DFT results

TiTaRu2 (space group #225), under 12 GPa pressure by PBE -> lowest optical phonon at the zone centre (negative if imaginary) 177.2 cm⁻¹